## orthorhombic KRhCd3 (Imma)
r2SCAN meta-GGA results
heat of formation: -0.1 eV atom⁻¹

## rock-salt CaO
r2SCAN meta-GGA results
heat of formation: -3.2 eV atom⁻¹
experiment: formation enthalpy -634.9 kJ/mol (cubic, 298 K)

## triclinic AgCoF6 (P-1)
r2SCAN+U+rVV10 results
heat of formation: -1.6 eV atom⁻¹

## Nb5Pd4P4 (I4/m)
GGA-PBEsol results
heat of formation: -0.9 eV atom⁻¹

## orthorhombic Ce2Ni5Ga5 (Pmmm)
r2SCAN meta-GGA results
heat of formation: -0.5 eV atom⁻¹

## CuScS2 (P3m1)
r2SCAN+rVV10 results
heat of formation: -1.5 eV atom⁻¹

## Zr2Ni3 (Cmcm)
r2SCAN meta-GGA results
heat of formation: -0.4 eV atom⁻¹

## cubic ThCu4Hg (F-43m)
r2SCAN meta-GGA results
heat of formation: -0.2 eV atom⁻¹

## trigonal Fe5Si (P-3m1)
r2SCAN meta-GGA results
heat of formation: -0.2 eV atom⁻¹

## hexagonal Y2O3 (P-3m1)
r2SCAN meta-GGA results
heat of formation: -3.8 eV atom⁻¹
experiment: Y2O3 (C-type, Ia-3): formation enthalpy -3.949 eV/atom

## tetragonal Cs2CaBr4 (I4/mmm)
r2SCAN+rVV10 results
heat of formation: -2.2 eV atom⁻¹

## trigonal CaMg2Sb2 (P-3m1)
r2SCAN meta-GGA results
heat of formation: -0.9 eV atom⁻¹